DFT results

## Ni(CH2CHCH2)Cp adsorbed on Ni/Si-terminated NiSi(111) precovered with 4.3 I per nm², cell cross-section 1.16 nm^2
RPBE//rev-vdW-DF2 results
remark: the same calculation in rev-vdW-DF2 missed its lab check on clean surfaces
E_form referenced to the isolated gas-phase Ni(allyl)Cp molecule: 0.77 eV

## SiH3SiH2 on the Si-terminated (112) surface of tetragonal MoSi2 bearing 1.8 C6H6 species per nm², cell cross-section 1.65 nm^2
r2SCAN+rVV10//rev-vdW-DF2 results
remark: the same calculation in rev-vdW-DF2 missed its lab check on clean surfaces
E_form using SiH4 gas and H2 gas as references: -0.74 eV

## Ir(cyclo[C(CHCH3)CHCHCHCH]) adsorbate on N-covered Ir(111) at 3.9 N atoms per nm², cell cross-section 1.03 nm^2
optB88-vdW//rev-vdW-DF2 results
remark: the same calculation in rev-vdW-DF2 missed its lab check on clean surfaces
formation energy E_f with respect to solid iridium and gaseous CH4 and H2: 6.91 eV
change in adsorption energy relative to the clean surface (positive = weaker binding): 0.48 eV

## substitutional F on the O site in amorphous Ga-Zn-O (Ga:Zn = 1:2), O site with d(O–Ga) = 1.85 Å and d(O–Zn) = 2.01, 2.01, 2.10 Å in the defect-free cell, εF at CBM, μ = ½E(F2) and ½E(O2)
HSE06 (relaxed in HSE06) results
remark: a learned potential made the glass; not checked against measurements; one site in one model; may include the glass's own relaxation
defect formation energy E^f[X^q] for q = +1: -0.03 eV
defect formation energy E^f[X^q] for q = -1: -0.11 eV

## OH adsorbed on Mo(110) already carrying 5.3 I adatoms per square nanometre, cell cross-section 1.12 nm^2
optB88-vdW//rev-vdW-DF2 results
remark: the same calculation in rev-vdW-DF2 missed its lab check on clean surfaces; the layer rearranges into a higher form than its reference, and a lower one may exist
E_form using H2O gas and H2 gas as references: -1.02 eV
change in adsorption energy relative to the clean surface (positive = weaker binding): 0.44 eV

## an interstitial O2 molecule in amorphous Ga-Zn oxide (Ga:Zn = 5:1), at a site beside a void where it rests at charge 0 as a triplet O2 molecule, with O bonded to no metal, and O bonded to no metal, Fermi level at the conduction band minimum, against O2 gas
HSE06 (relaxed in HSE06) results
remark: a learned potential made the glass; not checked against measurements, and a related check on crystals missed; without dispersion; one site in one model
defect formation energy E^f[X^q] for q = 0: 1.09 eV
defect formation energy E^f[X^q] for q = -1: 0.16 eV
defect formation energy E^f[X^q] for q = -2: -0.77 eV

## CHCHCHCHCCH(ads) on HfN(100) with Hf/N termination
RPBE//rev-vdW-DF2 results
remark: the same calculation in rev-vdW-DF2 missed its lab check
E_form using CH4 gas and H2 gas as references: 8.35 eV

## atomic H adsorbed on Si-terminated Mo3Si(110) precovered with 8.9 Si per nm², 1.35 nm² cell
rev-vdW-DF2 results
remark: this method missed its lab check on clean surfaces
formation energy relative to H2(g): -0.40 eV
change in adsorption energy relative to the clean surface (positive = weaker binding): -0.31 eV